Computed values

Gd<sub>2</sub>H<sub>2</sub>IBr<sub>3</sub> (space group No. 156), Mössbauer signal from 155Gd nuclei by r2SCAN+rVV10 -> average isomer shift relative to the SmPd<sub>3</sub> source 0.62 mm/s
GaGd<sub>4</sub>SbS<sub>9</sub> (space group No. 41), Mössbauer signal from 155Gd nuclei by r²SCAN -> average isomer shift relative to the SmPd<sub>3</sub> source 0.55 mm/s
AgGd<sub>5</sub>S<sub>8</sub> (space group No. 82), Mössbauer signal from 155Gd nuclei by r²SCAN -> average isomer shift relative to the SmPd<sub>3</sub> source 0.58 mm/s
Rh<sub>3</sub>Gd (space group No. 194), Mössbauer signal from 155Gd nuclei by r²SCAN -> average isomer shift relative to the SmPd<sub>3</sub> source 0.28 mm/s
PdGdSi (space group No. 59), Mössbauer signal from 155Gd nuclei by r²SCAN -> average isomer shift relative to the SmPd<sub>3</sub> source 0.42 mm/s
Gd3NiSi2 (space group Pnma), 155Gd Mössbauer spectrum by r²SCAN -> average isomer shift relative to the SmPd<sub>3</sub> source 0.36 mm/s
Al<sub>2</sub>Gd<sub>6</sub>GeS<sub>14</sub> (space group No. 143), Mössbauer signal from 155Gd nuclei by r²SCAN -> average isomer shift relative to the SmPd<sub>3</sub> source 0.58 mm/s
WGd<sub>3</sub>B<sub>7</sub> (space group No. 63), Mössbauer signal from 155Gd nuclei by r²SCAN -> average isomer shift relative to the SmPd<sub>3</sub> source 0.40 mm/s
Cu<sub>2</sub>Gd<sub>2</sub>O<sub>2</sub>TeSe (space group No. 99), Mössbauer signal from 155Gd nuclei by r²SCAN -> average isomer shift relative to the SmPd<sub>3</sub> source 0.54 mm/s
GdPS (space group No. 62), Mössbauer signal from 155Gd nuclei by r²SCAN -> average isomer shift relative to the SmPd<sub>3</sub> source 0.59 mm/s
GdVO2(SeO3)2 (space group P21/m), 155Gd Mössbauer spectrum by r²SCAN -> average isomer shift relative to the SmPd<sub>3</sub> source 0.59 mm/s
Ni<sub>7</sub>Gd<sub>3</sub>B<sub>2</sub> (space group No. 194), Mössbauer signal from 155Gd nuclei by r²SCAN -> average isomer shift relative to the SmPd<sub>3</sub> source 0.06 mm/s
weberite-type NbGd<sub>3</sub>O<sub>7</sub> (space group No. 63), Mössbauer signal from 155Gd nuclei by r²SCAN -> average isomer shift relative to the SmPd<sub>3</sub> source 0.56 mm/s
Gd<sub>6</sub>H<sub>2</sub>C<sub>3</sub>O (space group No. 12), Mössbauer signal from 155Gd nuclei by r²SCAN -> average isomer shift relative to the SmPd<sub>3</sub> source 0.35 mm/s
Gd4Zr3O12 (space group P-1), 155Gd Mössbauer spectrum by r²SCAN -> average isomer shift relative to the SmPd<sub>3</sub> source 0.51 mm/s
GaGd<sub>2</sub>SbO<sub>7</sub> (space group No. 74), Mössbauer signal from 155Gd nuclei by r²SCAN -> average isomer shift relative to the SmPd<sub>3</sub> source 0.56 mm/s